According to DFT-r2SCAN, rock salt scandium arsenide has a compression modulus of 92 GPa.
According to DFT-r2SCAN, Rb3Ag (space group C2/m) has a compression modulus of 3 GPa.
At the DFT-PBEsol level, rhombohedral Ti<sub>5</sub>Cd<sub>2</sub>C<sub>3</sub> (space group R-3m) shows a compression modulus of 140 GPa.
At the DFT-r2SCAN level, cubic vanadium(II) fluoride (space group Pa-3) shows a compression modulus of 121 GPa.
According to DFT-r2SCAN, orthorhombic Ga<sub>4</sub>Al<sub>3</sub>Ge<sub>14</sub>P<sub>7</sub> (space group Pmm2) has a compression modulus of 79 GPa.
According to DFT-PBEsol, tetragonal CuAg<sub>2</sub>Zn<sub>3</sub> (space group P4/mmm) has a compression modulus of 121 GPa.
According to DFT-r2SCAN, CdAs2 (space group I4122) has a compression modulus of 44 GPa.
At the DFT-r2SCAN level, Rb4SnO4 (space group P-421c) shows a compression modulus of 26 GPa.
According to r2SCAN+U, CaNi2O4 (space group Pnma) has a compression modulus of 175 GPa.
At the r2SCAN+U level, triclinic CrTi<sub>2</sub>V<sub>2</sub>O<sub>8</sub> (space group P1) shows a compression modulus of 212 GPa.
According to DFT-r2SCAN, hexagonal ScVB<sub>4</sub> (space group P6/mmm) has a compression modulus of 240 GPa.
According to DFT-r2SCAN, Ag2CuTaTe4 (space group P-42m) has a compression modulus of 24 GPa.
At the DFT-r2SCAN level, monoclinic MgZr<sub>2</sub>N<sub>3</sub> (space group C2/c) shows a compression modulus of 225 GPa.
At the DFT-r2SCAN level, cubic Li<sub>2</sub>AgBi (space group F-43m) shows a compression modulus of 44 GPa.
At the DFT-r2SCAN level, orthorhombic LiAg<sub>2</sub>Sb (space group Cmcm) shows a compression modulus of 67 GPa.
At the DFT-r2SCAN level, LaSF (space group P4/nmm) shows a compression modulus of 99 GPa.
At the DFT-r2SCAN level, cubic Zr<sub>3</sub>TaNi<sub>2</sub> (space group Fd-3m) shows a compression modulus of 141 GPa.
According to r2SCAN+U, Na4NiRuO6 (space group C2) has a compression modulus of 99 GPa.
According to DFT-r2SCAN, Ti4Be5Si3 (space group Pmn21) has a compression modulus of 146 GPa.
According to DFT-r2SCAN, CuAu-ordered CuInTe2 (space group P-4m2) has a compression modulus of 49 GPa. In the lab, CuInTe2 (chalcopyrite, I-42d) shows a bulk modulus of 45.4 GPa.
At the DFT-r2SCAN level, monoclinic YSbO<sub>4</sub> (space group P2/c) shows a compression modulus of 121 GPa.
At the DFT-r2SCAN level, orthorhombic BaDy<sub>2</sub>O<sub>4</sub> (space group Pnma) shows a compression modulus of 127 GPa.
At the DFT-r2SCAN level, tetragonal La<sub>3</sub>Y<sub>5</sub>Pd<sub>4</sub> (space group P4/mmm) shows a compression modulus of 57 GPa.
According to DFT-r2SCAN, orthorhombic CdScInO<sub>4</sub> (space group Pnma) has a compression modulus of 166 GPa.